Computed values

PBEsol predicts that substitutional strontium on the lanthanum site (site 1 of 2) in cubic La2O3 (sublattice concentration 1/16) has a lattice constant a of 11.28 Å, an average distance from the impurity site to the 6 nearest atoms of 2.525 Å and a relative change in volume per atom of 0.113 %.
r2SCAN gives substitutional silicon on the aluminum site in HfCu2Al (P63/mmc, No. 194) (sublattice concentration 1/8) a lattice constant a of 4.149 Å, a c of 7.977 Å, an average distance from the impurity site to the 6 nearest atoms of 2.483 Å and a relative change in volume per atom of -0.596 %.
r2SCAN gives MnSb4Se7 (C2/m) (remark: not the ground state) a lattice constant a of 13.38 Å, a unit-cell edge length b of 4.030 Å and a c of 12.74 Å.
r2SCAN+D3(BJ) predicts that substitutional vanadium on the titanium site in 1T-TiSe2 (sublattice concentration 1/9) has a lattice constant a of 3.521 Å, a c of 6.030 Å, an average distance from the impurity site to the 6 nearest atoms of 2.528 Å and a relative change in volume per atom of -1.000 %.
r2SCAN predicts that substitutional cadmium on the indium site (site 5 of 6) in In6Al2P5Sb3 (Pm, No. 6) (sublattice concentration 1/12) has a lattice constant a of 7.390 Å, a unit-cell edge length b of 4.217 Å, a c of 14.29 Å, an average distance from the impurity site to the 4 nearest atoms of 2.605 Å and a relative change in volume per atom of -0.627 %.
r2SCAN predicts that substitutional phosphorus on the germanium site (site 2 of 8) in Sn5Si3Ge8 (Pm, No. 6) (with 12.5% phosphorus) has a lattice constant a of 7.171 Å, a unit-cell edge length b of 4.199 Å, a c of 13.62 Å, an average distance from the impurity site to the 4 nearest atoms of 2.521 Å and a relative change in volume per atom of -0.647 %.
r2SCAN gives substitutional gallium on the germanium site in CaTiGeO5 (C2/c, No. 15) (sublattice concentration 1/4) a lattice constant a of 6.694 Å, a unit-cell edge length b of 8.913 Å, a c of 7.212 Å, an average distance from the impurity site to the 4 nearest atoms of 1.832 Å and a relative change in volume per atom of 1.192 %.
r2SCAN predicts that substitutional zirconium on the hafnium site in HfTi2V2N5 (I4/mmm, No. 139) (sublattice concentration 1/5) (remark: doubtful: the cells may differ in a second way, such as a distortion that only some of them made, so their differences needn't come from the stated change) has a lattice constant a of 3.022 Å, a c of 21.35 Å, an average distance from the impurity site to the 6 nearest atoms of 2.180 Å and a relative change in volume per atom of 0.554 %.
HSE06 predicts that substitutional titanium on the gallium site in rhombohedral LaGaO3 (with 12.5% titanium) has a lattice constant a of 5.550 Å, a c of 13.30 Å, an average distance from the impurity site to the 6 nearest atoms of 2.022 Å and a relative change in volume per atom of 0.709 %.
r2SCAN gives Pt2PdZn4 (I4/mmm, No. 139) a lattice constant a of 6.171 Å and a c of 5.679 Å.
HSE06 gives LuBiO4 (C2/c) a lattice constant a of 7.174 Å, a unit-cell edge length b of 11.01 Å and a c of 5.184 Å.
r2SCAN gives Pd substituting for Ni in Fe2PtNiN (P4/mmm) (1 in 6) a lattice constant a of 3.855 Å, a c of 3.848 Å, an average distance from the impurity site to the 2 nearest atoms of 2.064 Å and a relative change in volume per atom of 1.625 %.
r2SCAN predicts that Mg2ScPd (Cmcm, No. 63) has a lattice constant a of 3.935 Å, a unit-cell edge length b of 9.823 Å and a c of 8.339 Å.
r2SCAN predicts that Sn2GeSi (Ama2, No. 40) has a lattice constant a of 4.274 Å, a unit-cell edge length b of 12.16 Å and a c of 8.627 Å.
r2SCAN predicts that substitutional fluorine on the oxygen site (next to 2 Hf, 1 Mg and 1 Zn) in MgZnHfO4 (Imma, No. 74) (sublattice concentration 1/16) has a lattice constant a of 6.083 Å, a unit-cell edge length b of 6.209 Å, a c of 8.735 Å, an average distance from the impurity site to the 4 nearest atoms of 2.245 Å and a relative change in volume per atom of 1.397 %.
r2SCAN gives substitutional indium on the cadmium site in MgCd2HgTe4 (Amm2, No. 38) (sublattice concentration 1/8) a lattice constant a of 4.682 Å, a unit-cell edge length b of 9.225 Å, a c of 13.09 Å, an average distance from the impurity site to the 4 nearest atoms of 2.904 Å and a relative change in volume per atom of 1.143 %.
PBEsol gives substitutional cadmium on the palladium site in UPd2Si2 (Fmmm, No. 69) (sublattice concentration 1/12) a lattice constant a of 5.684 Å, a unit-cell edge length b of 5.675 Å, a c of 10.30 Å, an average distance from the impurity site to the 4 nearest atoms of 2.575 Å and a relative change in volume per atom of 1.375 %.
r2SCAN+D3(BJ) predicts that beta-InSe (P63/mmc) has a lattice constant a of 4.021 Å and a c of 16.95 Å. Measurements on it find a = 4, c = 16.62 Å (β, exfoliated flakes, X-ray diffraction).
r2SCAN predicts that V2SiO5 (I41/amd, No. 141) has a lattice constant a of 5.363 Å and a c of 12.42 Å.
r2SCAN predicts that Ni3Ga2Al (P4/mmm, No. 123) has a lattice constant a of 2.887 Å, a c of 8.531 Å, a mass per unit volume of 7.997 g cm⁻³, a ⟨d_NN⟩ of 2.486 Å and a shortest interatomic distance d_min of 2.484 Å.
PBEsol gives Sc substituting for Ti in Ti6Co7Al16 (Fm-3m) (1 in 6) a lattice constant a of 11.71 Å, an average distance from the impurity site to the 16 nearest atoms of 2.992 Å and a relative change in volume per atom of 1.241 %.
r2SCAN gives P substituting for C (next to 3 Hf and 3 Ti) in TiHf2C2N (P3m1) (1 in 8) a lattice constant a of 3.241 Å, a c of 7.877 Å, an average distance from the impurity site to the 6 nearest atoms of 2.399 Å and a relative change in volume per atom of 3.869 %.
r2SCAN+D3(BJ) predicts that Bi substituting for Te in SbTeBr (C2/m) (1 in 12) has a lattice constant a of 15.01 Å, a unit-cell edge length b of 4.170 Å, a c of 7.215 Å, an average distance from the impurity site to the 3 nearest atoms of 2.992 Å and a relative change in volume per atom of -0.275 %.
r2SCAN gives BaYIn2 (P4/mmm, No. 123) a lattice constant a of 3.982 Å, a c of 8.071 Å, a mass per unit volume of 5.915 g cm⁻³, a ⟨d_NN⟩ of 3.368 Å and a shortest interatomic distance d_min of 3.258 Å.
r2SCAN gives Zr substituting for Fe in FeGa3 (P42/mnm) (1 in 8) a lattice constant a of 6.269 Å, a c of 6.704 Å, an average distance from the impurity site to the 9 nearest atoms of 2.617 Å and a relative change in volume per atom of 6.011 %.
r2SCAN gives substitutional titanium on the tantalum site (site 1 of 4) in Ta2CN (P-6m2, No. 187) (with 4.17% titanium) a lattice constant a of 2.989 Å, a c of 22.89 Å, an average distance from the impurity site to the 6 nearest atoms of 2.219 Å and a relative change in volume per atom of -0.337 %.
r2SCAN gives Mg2LaPt2 (Fmmm, No. 69) a lattice constant a of 5.820 Å, a unit-cell edge length b of 5.827 Å, a c of 12.46 Å, a mass per unit volume of 9.080 g cm⁻³, a ⟨d_NN⟩ of 2.803 Å and an average distance between Mg and its 8 nearest neighbours of 2.806 Å.
r2SCAN predicts that substitutional carbon on the gallium site in zinc blende GaSb (F-43m, No. 216) (sublattice concentration 1/16) has a lattice constant a of 6.080 Å, an average distance from the impurity site to the 4 nearest atoms of 2.330 Å and a relative change in volume per atom of -2.525 %.
r2SCAN predicts that substitutional aluminum on the niobium site in A15 Nb3Ge (sublattice concentration 1/24) has a lattice constant a of 5.143 Å, an average distance from the impurity site to the 14 nearest atoms of 3.013 Å and a relative change in volume per atom of -0.216 %.
r2SCAN predicts that substitutional antimony on the zinc site (next to 4 S) in Zn3S2Se (P31m, No. 157) (with 16.7% antimony) has a lattice constant a of 6.899 Å, a c of 6.577 Å and a relative change in volume per atom of 9.654 %.
r2SCAN predicts that YScCu2O4 (P-3m1, No. 164) has a lattice constant a of 3.381 Å and a c of 11.35 Å.
r2SCAN gives P substituting for S (site 3 of 3) in Ag3TeS3 (P21/m) (1 in 12) a lattice constant a of 8.034 Å, a unit-cell edge length b of 4.768 Å, a c of 8.570 Å, an average distance from the impurity site to the 4 nearest atoms of 2.471 Å and a relative change in volume per atom of -0.280 %.